r2SCAN run on triclinic Ti4Ir3 in P-1, (010) face, slab thickness = 11.5 Å finished: calculated band-gap energy = 0.00 eV
GAM run on orthorhombic AgCuBiO4 in Imma, Bi_Cu^0, 28-atom supercell, elemental reference states (remark: doubtful: it includes the strain energy of another functional's geometry) finished: formation energy E_f = 0.06 eV
r2SCAN run on trigonal VTaCSi in P-3m1, N_C (next to 6 V), site fraction 1/8 finished: a = 3.082 Å, cell parameter along the c axis = 12.12 Å, avg. dopant–NN distance (6 neighbors) = 2.064 Å, lattice volume change on a per-atom basis = -0.140 %
SevenNet-l3i5 (machine-learned potential) run on monoclinic ZrVS4 in Pc (remark: doubtful: it relaxed to a cell whose proportions differ from the given one's by over 8%) finished: heat of formation = -1.01 eV/atom